Computed values

r2SCAN+rVV10 predicts that polar orthorhombic (Pca21) ZrO2 with Al on 3.12% of the cation sites and Cl on 1.56% of the anion sites (stress-free, one quasi-random Zr31AlO63Cl cell, single domain, axis 1 the long one and 3 along the polarization as counted from fluorite) has a clamped-ion piezoelectric constant e33 of 0.62 C/m², an internal-strain part of the piezoelectric constant e33 of -2.44 C/m² and a clamped-ion elastic constant C33 of 421 GPa.